- boundary diffusion of Cl along the commensurate (coincidence) Ir(111)/3C-SiC(111) interface, Si termination, 4:3 coincidence cell, rotation angle 30°, SiC strained by 1.9% and 1.9%: PBEsol (remark: the same calculation in r2SCAN missed its lab check; an idealized interface) total activation energy for diffusion along [-101] 3.89 eV, total activation energy for diffusion along [1-21] 3.89 eV, change in diffusion activation energy from bulk to boundary (direction of lowest activation energy) 0.42 eV, difference between grain-boundary and bulk activation energies plus segregation energy (lowest-barrier direction) -1.57 eV
- As grain-boundary diffusion in fcc Rh along the Σ5 (310)[001] symmetric tilt boundary: RPBE (remark: the same calculation in r2SCAN missed its lab check; may depend on the cell's width) total activation energy for diffusion along [001] 1.47 eV, total activation energy for diffusion along [1-30] 1.85 eV, change in diffusion activation energy from bulk to boundary (direction of lowest activation energy) -1.08 eV, difference between grain-boundary and bulk activation energies plus segregation energy (lowest-barrier direction) -2.04 eV
- in-plane diffusion of B in the Σ = 7 (321)[-111] symmetric tilt grain boundary of Ir (fcc): r2SCAN (remark: this method missed its lab check) total activation energy for diffusion along [-111] 0.92 eV, total activation energy for diffusion along [1-45] 1.80 eV, change in diffusion activation energy from bulk to boundary (direction of lowest activation energy) -1.48 eV, difference between grain-boundary and bulk activation energies plus segregation energy (lowest-barrier direction) -3.12 eV
- H diffusion along the fcc Cu Σ3[1-10](112) STGB: RPBE (remark: the same calculation in r2SCAN missed its lab check) total activation energy for diffusion along [1-10] 0.16 eV, total activation energy for diffusion along [11-1] 0.37 eV, change in diffusion activation energy from bulk to boundary (direction of lowest activation energy) -0.16 eV, difference between grain-boundary and bulk activation energies plus segregation energy (lowest-barrier direction) -0.21 eV
- O diffusion along the Σ5 (001) twist grain boundary in bcc W: r2SCAN (remark: this method missed its lab check) total activation energy for diffusion along [310] 1.02 eV, total activation energy for diffusion along [-130] 1.02 eV, change in diffusion activation energy from bulk to boundary (direction of lowest activation energy) 0.85 eV, difference between grain-boundary and bulk activation energies plus segregation energy (lowest-barrier direction) -2.47 eV
- Zr diffusion along the (10-11)[1-210] symmetric tilt grain boundary in hcp Ru: PBEsol (remark: the same calculation in r2SCAN missed its lab check) total activation energy for diffusion along [1-210] 3.94 eV, total activation energy for diffusion along [10-1-2] 4.86 eV, change in diffusion activation energy from bulk to boundary (direction of lowest activation energy) -1.09 eV, difference between grain-boundary and bulk activation energies plus segregation energy (lowest-barrier direction) -1.70 eV
- O diffusion along the Σ5 (310)[001] symmetric tilt grain boundary in bcc Ta: r2SCAN (remark: this method missed its lab check) total activation energy for diffusion along [001] 1.26 eV, total activation energy for diffusion along [1-30] 1.26 eV, change in diffusion activation energy from bulk to boundary (direction of lowest activation energy) 0.19 eV, difference between grain-boundary and bulk activation energies plus segregation energy (lowest-barrier direction) -0.25 eV
- Cu diffusion along the coincidence interface of Ru(0001) with Ti(0001), matched at 16:13 surface cells, rotated by 13.9°, Ti strained by 2.2% and 2.2%: PBEsol (remark: the same calculation in r2SCAN missed its lab check; an idealized interface; metastable, as the host can rebuild around the defect) total activation energy for diffusion along [2-1-10] 1.65 eV, total activation energy for diffusion along [01-10] 1.65 eV, change in diffusion activation energy from bulk to boundary (direction of lowest activation energy) -3.37 eV, difference between grain-boundary and bulk activation energies plus segregation energy (lowest-barrier direction) -3.98 eV